Computed values

sublimation 1/2 Sr2(C9H19N4)4(s) → SrC18H38N8(g) (C9H19N4 has SMILES CC(=CC(C)=NN(C)C)[N-]N(C)C), 2 formula units per primitive cell of the P21/c molecular crystal
functional: rev-vdW-DF2
remark: this method missed its lab check on differences between like compounds; this functional's sublimation energies depend on the pseudopotentials
static sublimation energy (no vibrations): 162.9 kJ/mol
sublimation enthalpy at 298 K (estimated as the static energy minus 2RT): 157.9 kJ/mol

solid Ga(C7H14NOS)3 (C7H14NOS has SMILES CC(C)N(C(=O)[S-])C(C)C), molecular crystal, space group P-1, 2 formula units per primitive cell, hypothetical packing copied from the In analogue
functional: rev-vdW-DF2
remark: this method missed its lab check on differences between like compounds; the molecule's bonding changes as it leaves the crystal; this functional's sublimation energies depend on the pseudopotentials
static sublimation energy (no vibrations): 180.4 kJ/mol
sublimation enthalpy at 298 K: 176.7 kJ/mol
energy to separate the crystal into unrelaxed molecules: 208.2 kJ/mol
energy change of a free molecule on relaxing from its shape in the crystal: -27.7 kJ/mol

sublimation 1/2 Al2(C6H14NO)2(tBu)4(s) → AlC14H32NO(g) (C6H14NO has SMILES CC(C)(C)NCC[O-]), hypothetical P21/c molecular crystal with 2 formula units in the primitive cell, packing taken from the Ga analog
functional: PBE0-D4//rev-vdW-DF2
remark: the same calculation in rev-vdW-DF2 missed its lab check on differences between like compounds
static sublimation energy (no vibrations): 97.9 kJ/mol
sublimation enthalpy at 298 K (estimated as the static energy minus 2RT): 92.9 kJ/mol

solid BiNi(thd)2(hfac)3, molecular crystal, space group P21/c, 4 formula units per primitive cell, an ordered model of a disordered crystal
functional: rev-vdW-DF2
remark: this method missed its lab check on differences between like compounds; this functional's sublimation energies depend on the pseudopotentials
static sublimation energy (no vibrations): 189.6 kJ/mol
sublimation enthalpy at 298 K (estimated as the static energy minus 2RT): 184.6 kJ/mol
energy to separate the crystal into unrelaxed molecules: 205.7 kJ/mol
energy change of a free molecule on relaxing from its shape in the crystal: -16.1 kJ/mol

Au(PCl3)Cl(s), 4 formula units per primitive cell of the P21/c molecular crystal
functional: PBE0-D4//rev-vdW-DF2
remark: the same calculation in rev-vdW-DF2 missed its lab check on differences between like compounds
static sublimation energy (no vibrations): 103.9 kJ/mol
sublimation enthalpy at 298 K: 99.1 kJ/mol
D4 dispersion part of the static sublimation energy: 94.9 kJ/mol

sublimation Ga2(NHtBu)2(NMe2)4(s) → Ga2(NHtBu)2(NMe2)4(g), hypothetical P21/c molecular crystal with 2 formula units in the primitive cell, packing taken from the Al analog
functional: PBE0-D4//rev-vdW-DF2
remark: the same calculation in rev-vdW-DF2 missed its lab check on differences between like compounds
static sublimation energy (no vibrations): 114.5 kJ/mol
sublimation enthalpy at 298 K (estimated as the static energy minus 2RT): 109.5 kJ/mol
D4 dispersion part of the static sublimation energy: 133.6 kJ/mol

the sublimation Zn2(C6H19N4Si)2(hmds)2(s) → Zn2(C6H19N4Si)2(hmds)2(g) (C6H19N4Si has SMILES CN(C)[Si]([NH-])(N(C)C)N(C)C), molecular crystal, space group P21/c, 2 formula units per primitive cell
functional: rev-vdW-DF2
remark: this method missed its lab check on differences between like compounds; this functional's sublimation energies depend on the pseudopotentials
static sublimation energy (no vibrations): 193.3 kJ/mol
sublimation enthalpy at 298 K (estimated as the static energy minus 2RT): 188.4 kJ/mol
energy to separate the crystal into unrelaxed molecules: 203.7 kJ/mol
energy change of a free molecule on relaxing from its shape in the crystal: -10.3 kJ/mol

solid Li2Pb2(OtBu)6, 2 formula units per primitive cell of the P21/c molecular crystal
functional: r2SCAN-D4//rev-vdW-DF2
remark: the same calculation in rev-vdW-DF2 missed its lab check on differences between like compounds
static sublimation energy (no vibrations): 125.6 kJ/mol
sublimation enthalpy at 298 K (estimated as the static energy minus 2RT): 120.7 kJ/mol
D4 dispersion part of the static sublimation energy: 92.8 kJ/mol

sublimation Ba2(C9H19N4)4(s) → Ba2(C9H19N4)4(g) (C9H19N4 has SMILES CC(=CC(C)=NN(C)C)[N-]N(C)C), molecular solid, P-1, 1 f.u. per primitive cell
functional: r2SCAN+rVV10//rev-vdW-DF2
remark: the same calculation in rev-vdW-DF2 missed its lab check on differences between like compounds
static sublimation energy (no vibrations): 242.5 kJ/mol
sublimation enthalpy at 298 K: 239.1 kJ/mol

solid Re(C7H11)(CO)3 (C7H11 has SMILES C=C(C)[CH-]C(=C)C), hypothetical P21/m molecular crystal with 2 formula units in the primitive cell, packing taken from the Mn analog
functional: r2SCAN-D4//rev-vdW-DF2
remark: the same calculation in rev-vdW-DF2 missed its lab check on differences between like compounds
static sublimation energy (no vibrations): 90.9 kJ/mol
sublimation enthalpy at 298 K: 85.7 kJ/mol
D4 dispersion part of the static sublimation energy: 52.8 kJ/mol

solid Eu(C2H12B2N)3(thf) (C2H12B2N has SMILES [BH3-][N+]([BH3-])(C)C), molecular crystal, space group Pca21, 8 formula units per primitive cell, an ordered model of a disordered crystal
functional: r2SCAN+rVV10//rev-vdW-DF2
remark: the same calculation in rev-vdW-DF2 missed its lab check on differences between like compounds
static sublimation energy (no vibrations): 134.6 kJ/mol
sublimation enthalpy at 298 K (estimated as the static energy minus 2RT): 129.7 kJ/mol

sublimation 1/2 Hf2(thd)2(OiPr)6(s) → HfC20H40O5(g), molecular crystal, space group P-1, 1 formula unit per primitive cell, one ordered component of a disordered crystal
functional: r2SCAN+rVV10//rev-vdW-DF2
remark: the same calculation in rev-vdW-DF2 missed its lab check on differences between like compounds
static sublimation energy (no vibrations): 215.2 kJ/mol
sublimation enthalpy at 298 K: 211.5 kJ/mol

sublimation 1/2 Ti2(hmds)2(C3H9NSi)2(NMe2)2(s) → TiC11H33N3Si3(g) (C3H9NSi has SMILES C[Si](C)(C)[N-2]), 2 formula units per primitive cell of the C2/c molecular crystal
functional: r2SCAN-D4//rev-vdW-DF2
remark: the same calculation in rev-vdW-DF2 missed its lab check on differences between like compounds
static sublimation energy (no vibrations): 243.8 kJ/mol
sublimation enthalpy at 298 K (estimated as the static energy minus 2RT): 238.8 kJ/mol

sublimation 1/2 V2(OiPr)8(s) → VC12H28O4(g), molecular solid, P-1, 1 f.u. per primitive cell
functional: rev-vdW-DF2
remark: this method missed its lab check on differences between like compounds; this functional's sublimation energies depend on the pseudopotentials
static sublimation energy (no vibrations): 121.5 kJ/mol
sublimation enthalpy at 298 K: 117.1 kJ/mol

the sublimation 1/2 La2(OtBu)2(C5H5)4(s) → LaC14H19O(g), molecular crystal, space group P21/c, 2 formula units per primitive cell, hypothetical packing copied from the Er analogue
functional: r2SCAN-D4//rev-vdW-DF2
remark: the same calculation in rev-vdW-DF2 missed its lab check on differences between like compounds
static sublimation energy (no vibrations): 175.4 kJ/mol
sublimation enthalpy at 298 K: 167.8 kJ/mol

solid Fe(C12H20P)2 (C12H20P has SMILES CCc1[p-]c(CC)c(CC)c1CC), molecular crystal, space group C2/c, 4 formula units per primitive cell
functional: PBE0-D4//rev-vdW-DF2
remark: the same calculation in rev-vdW-DF2 missed its lab check on differences between like compounds
static sublimation energy (no vibrations): 124.5 kJ/mol
sublimation enthalpy at 298 K (estimated as the static energy minus 2RT): 119.6 kJ/mol
D4 dispersion part of the static sublimation energy: 148.9 kJ/mol

solid Fe(C14H15)(C5Me5) (C14H15 has SMILES Cc1c2c(c(C)[c-]3cccc13)CCC2), 2 formula units per primitive cell of the P-1 molecular crystal
functional: rev-vdW-DF2
remark: this method missed its lab check on differences between like compounds; this functional's sublimation energies depend on the pseudopotentials
static sublimation energy (no vibrations): 137.4 kJ/mol
sublimation enthalpy at 298 K: 132.8 kJ/mol
energy to separate the crystal into unrelaxed molecules: 140.3 kJ/mol
energy change of a free molecule on relaxing from its shape in the crystal: -2.9 kJ/mol

solid Ba(C17H29)2(thf) (C17H29 has SMILES CC(C)(C)c1cc(C(C)(C)C)[c-](C(C)(C)C)c1), molecular crystal, space group P21/c, 4 formula units per primitive cell
functional: rev-vdW-DF2
remark: this method missed its lab check on differences between like compounds; this functional's sublimation energies depend on the pseudopotentials
static sublimation energy (no vibrations): 178.8 kJ/mol
sublimation enthalpy at 298 K (estimated as the static energy minus 2RT): 173.8 kJ/mol
energy to separate the crystal into unrelaxed molecules: 189.3 kJ/mol
energy change of a free molecule on relaxing from its shape in the crystal: -10.5 kJ/mol

sublimation 1/2 Hf2(C8H20N2Si)4(s) → HfC16H40N4Si2(g) (C8H20N2Si has SMILES CC(C)[N-][Si](C)(C)[N-]C(C)C), hypothetical P21/c molecular crystal with 4 formula units in the primitive cell, packing taken from the Zr analog
functional: r2SCAN-D4//rev-vdW-DF2
remark: the same calculation in rev-vdW-DF2 missed its lab check on differences between like compounds
static sublimation energy (no vibrations): 164.8 kJ/mol
sublimation enthalpy at 298 K (estimated as the static energy minus 2RT): 159.8 kJ/mol

sublimation Mg2(tBu)4(s) → Mg2(tBu)4(g), 4 formula units per primitive cell of the P21/c molecular crystal
functional: r2SCAN-D4//rev-vdW-DF2
remark: the same calculation in rev-vdW-DF2 missed its lab check on differences between like compounds
static sublimation energy (no vibrations): 112.5 kJ/mol
sublimation enthalpy at 298 K (estimated as the static energy minus 2RT): 107.6 kJ/mol
D4 dispersion part of the static sublimation energy: 70.6 kJ/mol

sublimation Mg2(hmds)2(C7H12N3)2(s) → Mg2(hmds)2(C7H12N3)2(g) (C7H12N3 has SMILES C1CN=C2[N-]CCCN2C1), molecular crystal, space group Pbca, 4 formula units per primitive cell, an ordered model of a disordered crystal
functional: r2SCAN-D4//rev-vdW-DF2
remark: the same calculation in rev-vdW-DF2 missed its lab check on differences between like compounds
static sublimation energy (no vibrations): 176.1 kJ/mol
sublimation enthalpy at 298 K (estimated as the static energy minus 2RT): 171.1 kJ/mol
D4 dispersion part of the static sublimation energy: 124.4 kJ/mol

solid Cr(C10H14O)(CO)3 (C10H14O has SMILES CCOCCc1ccccc1), 4 formula units per primitive cell of the P21/c molecular crystal
functional: rev-vdW-DF2
remark: this method missed its lab check on differences between like compounds; this functional's sublimation energies depend on the pseudopotentials
static sublimation energy (no vibrations): 125.7 kJ/mol
sublimation enthalpy at 298 K: 120.1 kJ/mol
energy to separate the crystal into unrelaxed molecules: 133.9 kJ/mol
energy change of a free molecule on relaxing from its shape in the crystal: -8.2 kJ/mol

solid Ru(C10H18N2P)(C5Me5) (C10H18N2P has SMILES CC(C)(C)c1n[n-]c(C(C)(C)C)p1), 4 formula units per primitive cell of the C2/c molecular crystal
functional: rev-vdW-DF2
remark: this method missed its lab check on differences between like compounds; this functional's sublimation energies depend on the pseudopotentials
static sublimation energy (no vibrations): 127.8 kJ/mol
sublimation enthalpy at 298 K (estimated as the static energy minus 2RT): 122.8 kJ/mol
energy to separate the crystal into unrelaxed molecules: 131.0 kJ/mol
energy change of a free molecule on relaxing from its shape in the crystal: -3.3 kJ/mol

sublimation 1/2 Pb2(hmds)2(OiPr)2(s) → PbC9H25NOSi2(g), molecular solid, P-1, 1 f.u. per primitive cell
functional: r2SCAN+rVV10//rev-vdW-DF2
remark: the same calculation in rev-vdW-DF2 missed its lab check on differences between like compounds
static sublimation energy (no vibrations): 162.3 kJ/mol
sublimation enthalpy at 298 K: 158.8 kJ/mol